DFT results

At the DFT (PBEsol) level, monoclinic Ca1 La1 Te4 Y2 [P2/m, #10] shows a lowest optical phonon frequency at Γ (imaginary shown as negative) of 33.08 cm-1.
At the MACE-MPA-0 (machine-learned potential) level, Mg4Ta2O9 [P-3] (remark: doubtful) shows a lowest optical phonon frequency at Γ (imaginary shown as negative) of 46.44 cm-1.
At the MACE-MPA-0 (machine-learned potential) level, tetragonal Ag4 Mg1 P2 [P4₂/mnm, #136] shows a lowest optical phonon frequency at Γ (imaginary shown as negative) of -78.31 cm-1.
At the DFT (PBEsol) level, orthorhombic Hg1 Se1 Te3 Zn3 [Amm2, #38] shows a lowest optical phonon frequency at Γ (imaginary shown as negative) of 18.21 cm-1.
At the SevenNet-0+D3(BJ) (machine-learned potential) level, tetragonal Hg2 Li1 Se4 Tl1 [I-42m, #121] shows a lowest optical phonon frequency at Γ (imaginary shown as negative) of 10.43 cm-1.
According to MACE-MPA-0 (machine-learned potential), IrNiCu3Al5 [P4mm] has a lowest optical phonon frequency at Γ (imaginary shown as negative) of 64.98 cm-1.
At the HSE06 hybrid DFT level, hexagonal Cu1 Ge1 La1 [P-6m2, #187] (+1.5% biaxial strain parallel to (0001)) shows a lowest optical phonon frequency at Γ (imaginary shown as negative) of 91.13 cm-1.
At the PET-OMAD-S (machine-learned potential) level, PbZnSeTe [Cc] shows a lowest optical phonon frequency at Γ (imaginary shown as negative) of 33.33 cm-1.
According to PBEsol+D3(BJ), hexagonal Ga2 Sr1 [P6/mmm, #191] has a lowest optical phonon frequency at Γ (imaginary shown as negative) of 73.56 cm-1.
At the rVV10 level, monoclinic Bi1 Br6 Cr1 [C2, #5] shows a lowest optical phonon frequency at Γ (imaginary shown as negative) of 22.74 cm-1.
At the DFT (PBEsol) level, LiSr2AgP2 [P-6m2] shows a lowest optical phonon frequency at Γ (imaginary shown as negative) of 92.03 cm-1.
At the PET-OMAD-S (machine-learned potential) level, orthorhombic ordered Cd₀.₆Hg₀.₄Te [Imm2, #44] shows a lowest optical phonon frequency at Γ (imaginary shown as negative) of 10.96 cm-1.